{"formula": "alpha-quartz silica", "case": "N–F defect pair (N_O–F_i), charge -1, spin 1/2, about C1 symmetry, nucleus: O with 2 Si at 1.61 to 1.62 Å, 2.8 Å from the atom with the most spin", "xc": "DD-PBE0 on HSE06 geometries", "isotropic ¹⁷O hyperfine coupling a [MHz]": -4.21, "axial ¹⁷O hyperfine coupling b (A∥ = a + 2b) [MHz]": -3.03, "quadrupole coupling eQVzz/h of ¹⁷O [MHz]": -5.77, "net spin on the atom (in its Voronoi cell) [electrons]": 0.014}
{"formula": "m-hafnium oxide", "case": "Mg–H defect pair (Mg_Hf–H_i), charge 0, spin 1/2, about C1 symmetry, nucleus: O with 3 Hf at 2.08 to 2.15 Å and 1 O at 2.34 Å, 2.34 Å from the atom with the most spin", "xc": "PBEsol on HSE06 geometries", "remark": "this charge is never the stable one", "isotropic ¹⁷O hyperfine coupling a [MHz]": -26.8, "axial ¹⁷O hyperfine coupling b (A∥ = a + 2b) [MHz]": -41.7, "quadrupole coupling eQVzz/h of ¹⁷O [MHz]": -3.87, "net spin on the atom (in its Voronoi cell) [electrons]": 0.267}
{"formula": "alpha-alumina", "case": "interstitial Cu (Cu_i), charge 0, spin 1/2, about C1 symmetry, nucleus: O with 4 Al at 1.84 to 2.10 Å and 1 Cu at 2.35 Å, 2.1 Å from the atom with the most spin", "xc": "hybrid DFT (HSE06)", "remark": "this charge is never the stable one", "isotropic ¹⁷O hyperfine coupling a [MHz]": -168, "axial ¹⁷O hyperfine coupling b (A∥ = a + 2b) [MHz]": -13.8, "net spin on the atom (in its Voronoi cell) [electrons]": 0.099, "net s spin on the atom (in its PAW sphere) [electrons]": 0.018, "net p spin on the atom (in its PAW sphere) [electrons]": 0.062}
{"formula": "zinc oxide", "case": "Al–vacancy defect pair (Al_Zn–v_Zn), charge 0, spin 1/2, about C1 symmetry, nucleus: O with 4 Zn at 1.96 to 1.99 Å, 3.0 Å from the atom with the most spin", "xc": "r2SCAN on HSE06 geometries", "remark": "in a test radical the isotropic part was over 25% off the all-electron value", "isotropic ¹⁷O hyperfine coupling a [MHz]": -5.06, "axial ¹⁷O hyperfine coupling b (A∥ = a + 2b) [MHz]": -7.62}
{"formula": "beta-gallium oxide", "sg": "C2/m", "case": "C–vacancy defect pair (C_O–v_O), charge +1, spin 1/2, on the O site with 3 Ga at a mean 1.91 Å and the O site with 4 Ga at a mean 2.01 Å, about Cs symmetry, nucleus: O with 3 Ga at 1.82 to 1.96 Å, 2.82 Å from the atom with the most spin, mean of 2 alike", "xc": "r2SCAN on HSE06 geometries", "remark": "this charge is never the stable one; in a test radical the isotropic part was over 25% off the all-electron value", "isotropic ¹⁷O hyperfine coupling a [MHz]": -26.4, "axial ¹⁷O hyperfine coupling b (A∥ = a + 2b) [MHz]": -4.13}